Simulation summary

compound; symmetry; theory; remark; enthalpy of mixing ΔH_mix from the P2/m end members MgVI4 and MgVBr4 [meV/atom]
monoclinic BrI3MgV; C2/m, no. 12; vdW-DF-cx; doubtful: it includes the strain energy of another functional's geometry; 6.394